At the r2SCAN+rVV10 level, NaUCl6 (P-31c, #163) shows a calculated density of 3.40 g cm⁻³, a decomposition energy (negative if stable) of -34 meV/atom and a cohesive energy of 3.93 eV/atom.

According to r2SCAN, SrCu9Si2 (I41/amd, #141) has a calculated density of 7.24 g cm⁻³, a decomposition energy (negative if stable) of 32 meV/atom, a cohesive energy of 3.98 eV/atom and a total density of states (TDOS) at EF of 0.39 per eV per atom.

At the r2SCAN level, PdPb2 (I4/mcm, #140) shows a calculated density of 12.20 g cm⁻³, a decomposition energy (negative if stable) of -2 meV/atom, a cohesive energy of 3.46 eV/atom and a total density of states (TDOS) at EF of 0.50 per eV per atom.

According to r2SCAN, U2Re (C2/m, #12) (no spin) has a calculated density of 20.10 g cm⁻³, a cohesive energy of 6.18 eV/atom and a total density of states (TDOS) at EF of 1.72 per eV per atom.

Experimentally, Ta3AlC2 (P63/mmc) has a density of 12.2 g/cm³ (theoretical density from lattice parameters). At the r2SCAN level, Ta3AlC2 MAX phase shows a calculated density of 12.45 g cm⁻³, a cohesive energy of 7.77 eV/atom and a total density of states (TDOS) at EF of 0.072 per eV per atom.

According to r2SCAN, Zr3PbC (Pnma, #62) has a calculated density of 8.48 g cm⁻³, a decomposition energy (negative if stable) of 133 meV/atom, a cohesive energy of 6.05 eV/atom and a total density of states (TDOS) at EF of 0.49 per eV per atom.

At the r2SCAN+rVV10 level, SrZnO2 (Pnma, #62) shows a calculated density of 5.66 g cm⁻³, a decomposition energy (negative if stable) of -14 meV/atom and a cohesive energy of 4.71 eV/atom.

According to r2SCAN+rVV10, Rb2MgO2 (Ibam, #72) has a calculated density of 4.06 g cm⁻³, a decomposition energy (negative if stable) of 10 meV/atom and a cohesive energy of 3.71 eV/atom.

According to PBEsol, YGe2 (Cmmm, #65) has a calculated density of 6.29 g cm⁻³, a decomposition energy (negative if stable) of 57 meV/atom and a total density of states (TDOS) at EF of 0.26 per eV per atom.

At the r2SCAN+rVV10 level, AgCd2AlSe4 (I-42m, #121) shows a calculated density of 5.33 g cm⁻³, a decomposition energy (negative if stable) of -1 meV/atom and a cohesive energy of 3.27 eV/atom.

According to r2SCAN, Li3NiSb4O12 (P1, #1) has a calculated density of 5.87 g cm⁻³, a decomposition energy (negative if stable) of 69 meV/atom, a cohesive energy of 4.35 eV/atom and a total density of states (TDOS) at EF of 0.07 per eV per atom.

At the r2SCAN level, Bi2MgO4 (C2/m, #12) shows a calculated density of 7.99 g cm⁻³, a decomposition energy (negative if stable) of 49 meV/atom and a cohesive energy of 4.24 eV/atom.

At the r2SCAN level, MgZr3Zn4 (I4/mmm, #139) shows a calculated density of 6.49 g cm⁻³, a decomposition energy (negative if stable) of 12 meV/atom, a cohesive energy of 3.37 eV/atom and a total density of states (TDOS) at EF of 0.34 per eV per atom.

According to r2SCAN, Zr3WN6 (Cmc21, #36) has a calculated density of 7.20 g cm⁻³ and a cohesive energy of 6.80 eV/atom.

According to r2SCAN, BaLa2CoO5 (P4/mbm, #127) has a calculated density of 6.83 g cm⁻³ and a cohesive energy of 6.11 eV/atom.

According to HSE06+D3, HoAu3(NO2)4(NO3)16 (P-1, #2) has a calculated density of 3.02 g cm⁻³ and a decomposition energy (negative if stable) of 9 meV/atom.

According to r2SCAN+U, Cu16Cd7PtO32 (I-4, #82) has a calculated density of 7.02 g cm⁻³, a decomposition energy (negative if stable) of 56 meV/atom and a total density of states (TDOS) at EF of 0.12 per eV per atom.

At the r2SCAN level, Fe5Pt (Cmmm) shows a calculated density of 10.47 g cm⁻³, a decomposition energy (negative if stable) of -6 meV/atom, a cohesive energy of 4.99 eV/atom and a total density of states (TDOS) at EF of 0.38 per eV per atom.

At the r2SCAN+rVV10 level, K3NbS4 (Pnma) shows a calculated density of 2.45 g cm⁻³, a decomposition energy (negative if stable) of -157 meV/atom and a cohesive energy of 4.18 eV/atom.

At the r2SCAN level, CaAgAsO4 (Cmcm) shows a calculated density of 4.91 g cm⁻³, a decomposition energy (negative if stable) of -5 meV/atom and a cohesive energy of 4.58 eV/atom.

At the r2SCAN+rVV10 level, ordered Hg0.25Cd0.75S (P-43m, #215) shows a calculated density of 5.49 g cm⁻³, a decomposition energy (negative if stable) of 15 meV/atom and a cohesive energy of 2.76 eV/atom.

At the r2SCAN level, KHS2O7 (P21/c, #14) shows a calculated density of 2.38 g cm⁻³, a decomposition energy (negative if stable) of -18 meV/atom and a cohesive energy of 4.15 eV/atom.

At the r2SCAN+rVV10 level, TiPt2Cu (P4/mmm, #123) shows a calculated density of 14.68 g cm⁻³, a decomposition energy (negative if stable) of 143 meV/atom, a cohesive energy of 6.00 eV/atom and a total density of states (TDOS) at EF of 0.91 per eV per atom.

According to r2SCAN, Y3AlN2 (P63/mmc, #194) has a calculated density of 4.84 g cm⁻³, a decomposition energy (negative if stable) of 121 meV/atom, a cohesive energy of 5.61 eV/atom and a total density of states (TDOS) at EF of 0.34 per eV per atom.

According to r2SCAN+rVV10, SrPd2Bi2 (P21/m, #11) has a calculated density of 9.48 g cm⁻³, a decomposition energy (negative if stable) of -15 meV/atom, a cohesive energy of 3.80 eV/atom and a total density of states (TDOS) at EF of 0.41 per eV per atom.

At the r2SCAN+rVV10 level, SrRuB (P4/nmm, #129) shows a calculated density of 4.69 g cm⁻³, a decomposition energy (negative if stable) of 4 meV/atom and a cohesive energy of 5.29 eV/atom.

At the r2SCAN level, cubic BaNbO3 shows a calculated density of 6.70 g cm⁻³, a decomposition energy (negative if stable) of -22 meV/atom and a cohesive energy of 6.50 eV/atom.

According to r2SCAN, Li4TaO5 (I4/m, #87) has a calculated density of 5.31 g cm⁻³, a decomposition energy (negative if stable) of 110 meV/atom, a cohesive energy of 5.22 eV/atom and a total density of states (TDOS) at EF of 0.21 per eV per atom.

At the r2SCAN level, ilmenite-type MgSnO3 shows a calculated density of 5.62 g cm⁻³, a decomposition energy (negative if stable) of 9 meV/atom and a cohesive energy of 5.01 eV/atom.

According to r2SCAN, Sr3SiO5 (I4/mcm, #140) has a calculated density of 4.83 g cm⁻³, a decomposition energy (negative if stable) of 11 meV/atom and a cohesive energy of 5.91 eV/atom.

Experiment gives CaDy2Te4 (rhombohedral) a density of 6.08 g/cm³. At the r2SCAN level, CaDy2Te4 (C2/m, #12) shows a calculated density of 5.92 g cm⁻³ and a decomposition energy (negative if stable) of 0 meV/atom.

According to r2SCAN+rVV10, YNiGa (Pnma, #62) has a calculated density of 6.83 g cm⁻³, a decomposition energy (negative if stable) of -28 meV/atom, a cohesive energy of 4.76 eV/atom and a total density of states (TDOS) at EF of 0.59 per eV per atom.